Simulation summary

## tetragonal Mn₃Co₄Si in I4/mmm, No. 139, substitutional nickel on the manganese site (Ni_Mn) (site 1 of 2), 1/12 substitution
PBEsol results
lattice parameter along the a axis: 3.957 Å
c: 11.14 Å
mean dopant-site bond length (CN = 8): 2.394 Å
lattice volume change on a per-atom basis: -0.269 %

## trigonal Zr₃VIn₂C₂ in P3m1, No. 156, (112̄0) surface plane, 6.5 Å thin film
PBEsol results
surface energy: 2.1 J/m2

## monoclinic LaAg₅Zn₇ in C2, No. 5
PBEsol results
lowest optical phonon frequency at Γ (imaginary shown as negative): -32.21 cm⁻¹

## Cu2InAlS4 in I-42m, (100) surface, 5.4 Å film
HSE06 results
conduction band minimum below the vacuum level: 3.4 eV

## tetragonal Co₂NiCuAl₄ in P4mm, No. 99, substitutional palladium on the nickel site (Pd_Ni), 1/4 substitution
PBEsol results
substitutional energy: -0.2 eV

## Pb5SSe2Te2 in I4mm
PBEsol results
electron effective mass m*: 0.56 m_0

## tetragonal BaBiS₂F in P4/nmm, No. 129
PBEsol results
remark: without LO-TO splitting
highest optical phonon frequency at Γ: 360 cm⁻¹

## monoclinic HfZr₂TiO₈ in C2/m, No. 12, neutral zirconium-site vacancy (V_Zr), 36 atoms per supercell, pure elements as reference
HSE06 results
formation energy E_f: 17.8 eV

## monoclinic ordered In₀.₆Ga₀.₄As in C2, No. 5, (100) surface plane, 18.7 Å thin film
r2SCAN results
ionization potential: 4.6 eV

## monoclinic La₂NiGaO₆ in C2/m, No. 12, neutral oxygen-site vacancy (V_O) (site 1 of 2), supercell of 40 atoms
PBEsol results
mean outward relaxation of the nearest neighbours around the defect: 0.004 Å
largest displacement of a host atom: 0.161 Å

## orthorhombic ordered Si₀.₅Sn₀.₅ in Pmna, No. 53, (100) surface plane, H-terminated 6.3 Å slab
r2SCAN+rVV10 results
ionization potential: 4.8 eV

## MnFe2Co2Ni7 in P4/mmm, Al substituting for Co, 1 in 8
PBEsol results
substitutional energy: -1.1 eV